{"compound": "Fe4PtNi3", "space_group": "P4/mmm", "system": "neutral Ni-on-Fe antisite, 32-atom cell, from the pure elements", "method": "DFT-r2SCAN", "ΔE_f [eV]": 0.06}